When ordered WGe0.25Si1.75 (P4mm, #99) is calculated with DFT-PBEsol, the formation energy is -0.39 eV per atom.

We ran DFT-r2SCAN on ordered Mg0.4Zn0.6S0.4Te0.6 (R3m, #160) and found that its hole mass (harmonic mean over directions) is 0.331 m_e.

We ran PET-OMAD-S (machine-learned potential) on Pb4Se4TeZn (I4/m, #87) and found that its volume is 27.2 Å³ per atom.

We ran BLYP on AlGaPoSe4 (I-4, #82) (remark: doubtful: it includes the strain energy of another functional's geometry) and found that its formation energy is -0.57 eV per atom.

We ran DFT-PBEsol on BaPdSi3 (I4mm, #107) and found that its resistivity from phonons at 300 K (in the basal plane) is 17.47 μΩ cm, its resistivity from phonons at 300 K (along c) is 36.78 μΩ cm, its electron-phonon coupling constant λ is 0.471 and its electrons' mean free path at 300 K is 7.668 nm.

When LiOsSiTa (F-43m, #216) is calculated with DFT-HSE06, the calculated band gap is 1.10 eV.

When SiC (P63mc) is measured, the band gap is 3.2 eV (4H, indirect). When 4H-silicon carbide is calculated with mTASK, the calculated band gap is 3.04 eV.

In the lab, unstrained SiO2 (phase not stated) shows a band gap of 9.0 eV (300 K). When silicon dioxide (P6322, #182) (+2.4% uniaxial strain along [0001]) is calculated with DFT-PBEsol, the calculated band gap is 5.46 eV.

We ran DFT-HSE06 on CrV7 (I4/mmm, #139) (+3% biaxial strain in the (001) plane) and found that its calculated band gap is 0.00 eV.

We ran DFT-HSE06 on BiCa4ISe2 (I4/mmm, #139) and found that its formation energy is -1.68 eV per atom.

When F6InKNaRb (F-43m, #216) is calculated with TM, the volume is 15.8 Å³ per atom.

We ran r2SCAN+SOC on Al2Cu2MoV (P4mm, #99) and found that its volume is 13.7 Å³ per atom.

We ran HSE03 on In3Pd2 (P-3m1, #164) (-0.8% biaxial strain in the (0001) plane) (remark: doubtful: the k-mesh, or the interpolation on it, may be too coarse) and found that its energy relative to the unstrained cell is 1.373 meV/atom and its mean in-plane stress, positive in tension is -1.285 GPa.

We ran MACE-MPA-0 (machine-learned potential) on Bi2Cd4O (I4/mmm, #139) and found that its lowest optical phonon at the zone centre (negative if imaginary) is 30.16 cm⁻¹.

We ran DFT-HSE06 on CsRbTe (P4/nmm, #129) and found that its calculated band gap is 2.34 eV.

When Ba4Ca4GaSn3 (P1) is calculated with PET-OMAD-S (machine-learned potential), the bulk modulus is 21 GPa.

We ran DD-RSH-CAM on ordered Sr0.8Ba0.2S (I4/mmm, #139) (on the lattice of Sr4PbS5) and found that its calculated band gap is 3.93 eV.

We ran HISS on InPd10Zn (C2/m, #12) and found that its volume is 15.1 Å³ per atom.

We ran DFT-r2SCAN on Ti2WPd3Ge3 (Amm2) and found that its density is 9.796 g/cm³, its mean distance to the nearest neighbour is 2.537 Å, its lattice constant a is 3.769 Å, its lattice constant b is 11.20 Å, its lattice constant c is 6.558 Å and its mean distance from the W site to its 11 nearest neighbours is 2.851 Å.

We ran vdW-DF on AsBiCa2Cs2 (P4mm, #99) and found that its electron effective mass is 0.18 electron masses.

When ordered CdPbSe0.5Te1.5 (R3m, #160) is calculated with DFT-r2SCAN, the electron effective mass is 0.61 electron masses.

When ordered Cd0.5Zn0.5Te (Pmm2, #25) (+1% biaxial strain in the (001) plane) is calculated with r2SCAN+SOC, the calculated band gap is 1.06 eV.

We ran AM05 on AlLaO6W (P312, #149) and found that its mean electronic relative permittivity is 4.490, its long-wavelength refractive index (mean over directions) is 2.119 and its birefringence (extraordinary less ordinary index) is -0.044.

When Ag4Rh (I4/m, #87) (-2.4% uniaxial strain along [001]) is calculated with DFT-r2SCAN, the mean transverse strain is 1.067 %.